DFT results

Formula & System & Theory & Remark & Bader charge of Hf (ground state) [e] & Bader charge of Hf (with the core hole, counting its charge) [e] & Range of the initial-state Hf 4f7/2 shifts over the like atoms (highest less lowest) [eV] \\
\hline
bare monoclinic HfO2(-111) & surface Hf atom (bonded to 6 O, and to C of the adsorbate; 1.3 Å below the adsorbate-free surface's top heavy atom; one of 3 alike) beside intact adsorbed MgCp2, coverage 0.76 per nm² & r2SCAN on r2SCAN+rVV10 geometries & partly dissociated, with a bond stretched by over 18% & 2.61 & 2.70 & 0.35 \\